First-principles data

formula  case  theory  remark  result
aqueous-phase [Pb(C3H2O4)(H2O)3]  distorted seesaw, singlet, ligand bound by 1 carboxyl O; ligand, in any protonation state: malonate  ωB97M-V/SMD//B3LYP-D4 with no outer waters  -  highest occupied MO energy -9.754 eV; LUMO eigenvalue (state may have diffuse character) 0.634 eV; solvation free energy (continuum model) -239.1 kJ/mol; magnitude of the dipole moment 19.67 D
aqueous-phase [Hf(NH2O)(OH)3(H2O)2]  distorted pentagonal bipyramidal, singlet, ligand bound by 1 O on N and 1 amine N; ligand, in any protonation state: hydroxylamine  ωB97M-V/SMD//B3LYP-D4 with no outer waters  -  highest occupied MO energy -9.764 eV; LUMO eigenvalue (state may have diffuse character) 0.674 eV; solvation free energy (continuum model) -173.8 kJ/mol; magnitude of the dipole moment 9.54 D
aqueous-phase [Ru(HO2)2(OH)(H2O)3]  octahedral, doublet, ligand bound by 2 O, protonated at O ×2; ligand, in any protonation state: peroxide  ωB97M-V/SMD//B3LYP-D4 with no outer waters  -  highest occupied MO energy -8.406 eV; LUMO eigenvalue (state may have diffuse character) 0.438 eV; solvation free energy (continuum model) -179.4 kJ/mol; magnitude of the dipole moment 4.47 D
aqueous-phase [HfCl2(OH)2(H2O)2]  dist. oct., spin mult. 1  ωB97M-V/SMD//B3LYP-D4 with no outer waters  -  highest occupied MO energy -10.524 eV; LUMO eigenvalue (state may have diffuse character) 0.527 eV; solvation free energy (continuum model) -137.3 kJ/mol; magnitude of the dipole moment 11.31 D
[GeF3(OH)2]⁻ anion in water  singlet, trigonal-bipyramidal structure  ωB97M-V/SMD//B3LYP-D4 with no outer waters  -  highest occupied MO energy -11.486 eV; LUMO eigenvalue (state may have diffuse character) 0.697 eV; solvation free energy (continuum model) -253.1 kJ/mol; dipole moment about the center of mass 4.01 D
C6H4N3(1−) (solvent: water)  singlet; ligand, in any protonation state: benzotriazole  ωB97M-V/SMD//B3LYP-D4 with no outer waters  -  highest occupied MO energy -8.042 eV; LUMO eigenvalue (state may have diffuse character) 1.337 eV; solvation free energy (continuum model) -246.2 kJ/mol; dipole moment about the center of mass 9.48 D
aqueous-phase [Ta(C4H4O6)(OH)3(H2O)]  distorted octahedral, singlet, ligand bound by 1 alcohol O and 1 carboxyl O, protonated at alcohol O and carboxyl O; ligand, in any protonation state: L-tartrate  ωB97M-V/SMD//B3LYP-D4 with no outer waters  -  highest occupied MO energy -10.215 eV; LUMO eigenvalue (state may have diffuse character) 0.641 eV; solvation free energy (continuum model) -177.1 kJ/mol; magnitude of the dipole moment 11.58 D
aqueous-phase [Mn(NH3)(H2O)6]2+  pentagonal bipyramidal, sextet  ωB97M-V/SMD//B3LYP-D4 with no outer waters  -  highest occupied MO energy -9.461 eV; LUMO eigenvalue (state may have diffuse character) 0.335 eV; solvation free energy (continuum model) -864.7 kJ/mol; dipole moment about the center of mass 7.41 D
aqueous [Ge(HO2)2(OH)4]²⁻  octahedral, singlet, ligand bound by 2 O, protonated at O ×2; ligand, in any protonation state: peroxide  ωB97M-V/SMD//B3LYP-D4 with no outer waters  -  highest occupied MO energy -8.790 eV; LUMO eigenvalue (state may have diffuse character) 0.927 eV; solvation free energy (continuum model) -879.5 kJ/mol; dipole moment about the center of mass 0.96 D
aqueous species Ni(C2H2N3)(H2O)5⁺  octahedral, triplet, ligand bound by 1 ring N; ligand, in any protonation state: 1,2,4-triazole  ωB97M-V/SMD//B3LYP-D4 with no outer waters  -  highest occupied MO energy -9.452 eV; LUMO eigenvalue (state may have diffuse character) 0.505 eV; solvation free energy (continuum model) -364.0 kJ/mol; dipole moment about the center of mass 13.38 D
aqueous [In(C4H5NO4)(H2O)3]⁺  octahedral, singlet, ligand bound by 1 amine N and 2 carboxyl O; ligand, in any protonation state: L-aspartate  ωB97M-V/SMD//B3LYP-D4 with no outer waters  -  highest occupied MO energy -10.265 eV; LUMO eigenvalue (state may have diffuse character) 0.120 eV; solvation free energy (continuum model) -539.3 kJ/mol; dipole moment about the center of mass 24.70 D
aqueous species Ga(C6H6O7)(H2O)4⁺  octahedral, singlet, ligand bound by 1 alcohol O and 1 carboxyl O, protonated at carboxyl O ×2; ligand, in any protonation state: citrate  ωB97M-V/SMD//B3LYP-D4 with no outer waters  -  highest occupied MO energy -9.978 eV; LUMO eigenvalue (state may have diffuse character) 0.344 eV; solvation free energy (continuum model) -552.2 kJ/mol; dipole moment about the center of mass 27.35 D
aqueous-phase [AuCl2(OH)(H2O)]  square planar, spin multiplicity 1  ωB97M-V/SMD//B3LYP-D4 with no outer waters  -  highest occupied MO energy -10.584 eV; LUMO eigenvalue (state may have diffuse character) -1.861 eV; solvation free energy (continuum model) -84.1 kJ/mol; magnitude of the dipole moment 7.71 D
aqueous [Sb(NH2OH)(OH)3]  seesaw, singlet, ligand bound by 1 amine N, protonated at O on N; ligand, in any protonation state: hydroxylamine  ωB97M-V/SMD//B3LYP-D4 with no outer waters  -  highest occupied MO energy -9.360 eV; LUMO eigenvalue (state may have diffuse character) 0.916 eV; solvation free energy (continuum model) -82.7 kJ/mol; magnitude of the dipole moment 5.22 D
aqueous species Cu(NH2OH)(OH)(H2O)3⁺  square pyramidal, doublet, ligand bound by 1 amine N, protonated at O on N; ligand, in any protonation state: hydroxylamine  ωB97M-V/SMD//B3LYP-D4 with no outer waters  -  highest occupied MO energy -9.994 eV; LUMO eigenvalue (state may have diffuse character) -0.449 eV; solvation free energy (continuum model) -356.1 kJ/mol; dipole moment about the center of mass 12.48 D
aqueous-phase [Ru(NO3)3(H2O)3]  octahedral, doublet, ligand bound by 3 O; ligand, in any protonation state: nitrate  ωB97M-V/SMD//B3LYP-D4 with no outer waters  -  highest occupied MO energy -10.199 eV; LUMO eigenvalue (state may have diffuse character) -1.708 eV; solvation free energy (continuum model) -129.0 kJ/mol; magnitude of the dipole moment 12.46 D
aqueous [Cu(C6H5O7)(H2O)]²⁻ ion  roughly tetrahedral, singlet, ligand bound by 1 alcohol OH and 2 carboxyl O, protonated at coordinated alcohol O; ligand, in any protonation state: citrate  ωB97M-V/SMD//B3LYP-D4 with no outer waters  -  highest occupied MO energy -7.965 eV; LUMO eigenvalue (state may have diffuse character) 0.705 eV; solvation free energy (continuum model) -863.0 kJ/mol; dipole moment about the center of mass 17.41 D
aqueous-phase [Cu(C6H4O2)(H2O)2]  distorted tetrahedral, doublet, ligand bound by 2 phenolic O; ligand, in any protonation state: catecholate  ωB97M-V/SMD//B3LYP-D4 with no outer waters  a ligand is largely a radical, so the oxidation state is only formal  highest occupied MO energy -7.474 eV; LUMO eigenvalue (state may have diffuse character) -1.273 eV; solvation free energy (continuum model) -96.2 kJ/mol; magnitude of the dipole moment 5.35 D
aqueous [VOF4(H2O)]⁻  distorted octahedral, singlet  ωB97M-V/SMD//B3LYP-D4 with no outer waters  -  highest occupied MO energy -11.733 eV; LUMO eigenvalue (state may have diffuse character) -0.947 eV; solvation free energy (continuum model) -257.7 kJ/mol; dipole moment about the center of mass 4.50 D
aqueous-phase [TiO(C2F3O2)(OH)(H2O)3]  distorted octahedral, singlet, ligand bound by 1 carboxyl O; ligand, in any protonation state: trifluoroacetate  ωB97M-V/SMD//B3LYP-D4 with no outer waters  -  highest occupied MO energy -10.880 eV; LUMO eigenvalue (state may have diffuse character) 0.572 eV; solvation free energy (continuum model) -175.5 kJ/mol; magnitude of the dipole moment 12.67 D
aqueous [MoO2F4]²⁻ ion  singlet state, octahedral geometry  ωB97M-V/SMD//B3LYP-D4 with no outer waters  -  highest occupied MO energy -10.392 eV; LUMO eigenvalue (state may have diffuse character) 0.197 eV; solvation free energy (continuum model) -856.8 kJ/mol; dipole moment about the center of mass 2.56 D
aqueous-phase [Zr(C2H4NO2)(OH)3(H2O)]  distorted octahedral, singlet, ligand bound by 1 O on N and 1 carbonyl O, protonated at amide N; ligand, in any protonation state: acetohydroxamate  ωB97M-V/SMD//B3LYP-D4 with no outer waters  -  highest occupied MO energy -9.134 eV; LUMO eigenvalue (state may have diffuse character) 0.651 eV; solvation free energy (continuum model) -149.7 kJ/mol; magnitude of the dipole moment 13.43 D
aqueous [RuF6]²⁻ ion  octahedral structure, 2S + 1 = 3  ωB97M-V/SMD//B3LYP-D4 with no outer waters  -  highest occupied MO energy -9.065 eV; LUMO eigenvalue (state may have diffuse character) -0.777 eV; solvation free energy (continuum model) -840.0 kJ/mol; dipole moment about the center of mass 0.00 D
[GeF5(H2O)]⁻ anion in water  singlet state, octahedral geometry  ωB97M-V/SMD//B3LYP-D4 with no outer waters  -  highest occupied MO energy -12.244 eV; LUMO eigenvalue (state may have diffuse character) 0.716 eV; solvation free energy (continuum model) -299.1 kJ/mol; dipole moment about the center of mass 8.26 D
aqueous species Ga(C2H2O2S)(H2O)4⁺  octahedral, singlet, ligand bound by 1 carboxyl O and 1 thiol S; ligand, in any protonation state: thioglycolate  ωB97M-V/SMD//B3LYP-D4 with no outer waters  -  highest occupied MO energy -8.810 eV; LUMO eigenvalue (state may have diffuse character) 0.290 eV; solvation free energy (continuum model) -501.0 kJ/mol; dipole moment about the center of mass 23.79 D
[Al(C6H5O7)(OH)(H2O)2]⁻ anion in water  octahedral, singlet, ligand bound by 1 alcohol OH and 2 carboxyl O, protonated at coordinated alcohol O; ligand, in any protonation state: citrate  ωB97M-V/SMD//B3LYP-D4 with no outer waters  -  highest occupied MO energy -9.785 eV; LUMO eigenvalue (state may have diffuse character) 0.651 eV; solvation free energy (continuum model) -358.4 kJ/mol; dipole moment about the center of mass 12.29 D
aqueous-phase [TiO(H3SiO4)2(H2O)3]  distorted octahedral, singlet, ligand bound by 2 O, protonated at O ×6; ligand, in any protonation state: silicate  ωB97M-V/SMD//B3LYP-D4 with no outer waters  -  highest occupied MO energy -10.625 eV; LUMO eigenvalue (state may have diffuse character) 0.425 eV; solvation free energy (continuum model) -261.4 kJ/mol; magnitude of the dipole moment 16.41 D
aqueous [TiOCl3(H2O)2]⁻  distorted octahedral, singlet  ωB97M-V/SMD//B3LYP-D4 with no outer waters  -  highest occupied MO energy -9.823 eV; LUMO eigenvalue (state may have diffuse character) 0.226 eV; solvation free energy (continuum model) -269.1 kJ/mol; dipole moment about the center of mass 10.29 D
aqueous [Zn(C3H3O4)(H2O)5]⁺  octahedral, singlet, ligand bound by 1 carboxyl O, protonated at carboxyl O; ligand, in any protonation state: malonate  ωB97M-V/SMD//B3LYP-D4 with no outer waters  -  highest occupied MO energy -10.503 eV; LUMO eigenvalue (state may have diffuse character) 0.395 eV; solvation free energy (continuum model) -346.2 kJ/mol; dipole moment about the center of mass 13.47 D
aqueous [Cu(C6H5O2)(OH)]⁻  linear, singlet, ligand bound by 1 phenolic O, protonated at phenolic O; ligand, in any protonation state: catecholate  ωB97M-V/SMD//B3LYP-D4 with no outer waters  -  highest occupied MO energy -7.542 eV; LUMO eigenvalue (state may have diffuse character) 0.863 eV; solvation free energy (continuum model) -228.9 kJ/mol; dipole moment about the center of mass 5.69 D
aqueous-phase [Fe(H2PO2)(H2O)5]2+  octahedral, sextet, ligand bound by 1 O; ligand, in any protonation state: hypophosphite  ωB97M-V/SMD//B3LYP-D4 with no outer waters  -  highest occupied MO energy -10.982 eV; LUMO eigenvalue (state may have diffuse character) -2.105 eV; solvation free energy (continuum model) -967.7 kJ/mol; dipole moment about the center of mass 16.16 D
aqueous [ZrF(OH)4(H2O)]⁻  distorted octahedral, singlet  ωB97M-V/SMD//B3LYP-D4 with no outer waters  -  highest occupied MO energy -10.284 eV; LUMO eigenvalue (state may have diffuse character) 0.682 eV; solvation free energy (continuum model) -370.8 kJ/mol; dipole moment about the center of mass 10.61 D